Computed values

- the transition state in the aqueous oxidation of the Ge-H bond of GeH(SiH3)2-H (a cluster model of SiGe) by H2SO5, 3 further explicit waters, etchant at 1 mol/L, its parts already together, one-step oxidation; at this point: Ge-O forms, H-O forms, Ge-H breaks, O-O breaks and H transfer: B3LYP-D4/C-PCM length of the Ge–H bond to the leaving group 1.631 Å, imag. freq. (abs. value) 778 cm^-1, germanium–oxygen separation along the forming bond 3.031 Å, angle between the forming bond and the leaving-group bond 7 degrees
- homogeneous gas reaction GeH4 + SiHCl → GeH3SiH2Cl (bond insertion): ωB97X-D3(BJ) internuclear separation of the reacting Ge–H bond in the first reactant 1.53 Å, Ge–H Mayer bond order in the first reactant (reacting bond) 0.96, Ge Hirshfeld charge (first reactant) 0.24 e
- the second transition state in the aqueous cleavage of the Ge-H bond of Ge(GeH3)3-H (a cluster model of germanium) by OH⁻ with N(CH3)4⁺, 3 further explicit waters, etchant at 1 mol/L, its parts already together, direct path with no adduct; at this point: H transfer: B3LYP-D4/C-PCM length of the Ge–H bond to the leaving group 3.370 Å, imag. freq. (abs. value) 1305 cm^-1